Computed values

DFT-r2SCAN run on Zn7S3Se4 (R3m), Bi substituting for Se (site 2 of 4), 1 in 12 finished: lattice parameter a = 3.932 angstrom, cell parameter along the c axis = 68.04 angstrom, mean dopant–neighbour distance over the 4 closest atoms = 2.614 angstrom, change in average atomic volume = 1.584 %
DFT-r2SCAN run on tetragonal CoNi3Cu4 (P-4m2, No. 115) finished: lattice parameter a = 3.559 angstrom, cell parameter along the c axis = 6.973 angstrom
DFT-r2SCAN run on hexagonal Zn2Mo3O8 (P63mc, No. 186), Sn_Mo center, substitution level 1/6 (remark: doubtful: this method may have relaxed the cell to another structure than the given one) finished: lattice parameter a = 5.952 angstrom, cell parameter along the c axis = 9.987 angstrom, mean dopant–neighbour distance over the 6 closest atoms = 2.048 angstrom
DFT-HSE06 run on sillimanite (Al2SiO5), Li_Al center (4-fold site), substitution level 1/8 finished: lattice parameter a = 7.711 angstrom, b-axis lattice constant = 5.791 angstrom, cell parameter along the c axis = 7.502 angstrom, mean dopant–neighbour distance over the 4 closest atoms = 1.852 angstrom, change in average atomic volume = 0.773 %